DFT results

Q: What does PBEsol+DMFT give for tetragonal FeRu2Rh (I-4m2, #119) (remark: not the ground state)?
A: The theoretical band gap is 0.00 eV.

Task: estimate the PET-OMat-S (machine-learned potential) result for tetragonal Ti4NiAg (P4/mmm, #123) (+1% biaxial strain in the (110) plane).
Answer: energy relative to the unstrained structure 1.774 meV per atom and average in-plane stress (tensile positive) 1.790 GPa